DFT results

Task: estimate the LAK + Boltzmann transport with a constant mean free path result for B4 Mg2 Ru5 (space group Pbam) (r2SCAN structure, axes c < a < b) (remark: the same calculation in r2SCAN missed its lab check; so anisotropic that a polycrystal's value can lie far from the mean).
Answer: apparent carrier density 1/(e·abs(⟨R_H⟩)) at 295 K 2.82 ×10²² cm⁻³ and μ_Hall/ℓ (T = 295 K, MFP ℓ in nm) 1.24 cm²/Vs

Task: estimate the r2SCAN + Boltzmann transport with a constant mean free path result for SnTa3S6 (space group P63/mcm) (r2SCAN structure) (remark: this method missed its lab check; so anisotropic that a polycrystal's value can lie far from the mean).
Answer: apparent carrier density 1/(e·abs(⟨R_H⟩)) at 295 K 0.520 ×10²² cm⁻³ and μ_Hall/ℓ (T = 295 K, MFP ℓ in nm) 3.18 cm²/Vs